Calculated properties

formula; symmetry; theory; remark; result
monoclinic Sr₂ErBiO₆; No. 14; HSE06; 4f levels left out; "calculated least direct gap 4.02 eV; calculated band gap with spin-orbit coupling 3.80 eV; calculated least direct gap with spin-orbit coupling 4.04 eV"
tetragonal Ni₈Pt; No. 139; r2SCAN; -; "electrons per atom (filled shells, Ni 3d) 8.8; band centre from the Fermi level (filled shells, Ni 3d) -2.34 eV; electrons per atom (filled shells, Pt 5d) 9.1; band centre from the Fermi level (filled shells, Pt 5d) -4.14 eV"
hexagonal LuAgSi; No. 189; r2SCAN; -; "permittivity at 633 nm (ε1) 7.9; permittivity at 633 nm (ε2) 18"
tetragonal LaIrGe₃; No. 107; r2SCAN; -; "elastic constant (C11) 202 GPa; elastic constant (C12) 59.0 GPa; elastic constant (C13) 75.1 GPa; elastic constant (C33) 183 GPa; elastic constant (C44) 48.9 GPa; elastic constant (C66) 54.6 GPa"
rhombohedral SrCa₂Pd₈Pt; No. 166; r2SCAN; -; "mean Bader basin volume (Sr) 17.8 Å³; mean Bader basin volume (Ca) 13.2 Å³; mean Bader basin volume (Pd) 19.5 Å³; mean Bader basin volume (Pt) 22.9 Å³"
monoclinic RaMg₃Pb₂; No. 12; r2SCAN; -; "nearest neighbours (Mg–Pb) 2.91 Å; nearest neighbours (Ra–Pb) 3.75 Å"
La5Cu2Ga5; C2/m; r2SCAN; -; "mean Bader basin volume (La) 24.9 Å³; mean Bader basin volume (Cu) 19.3 Å³; mean Bader basin volume (Ga) 27.5 Å³"
tetragonal Ba₂IrN₂; No. 139; r2SCAN; -; "permittivity at 633 nm (ε1) 6.2; permittivity at 633 nm (ε2) 2.1"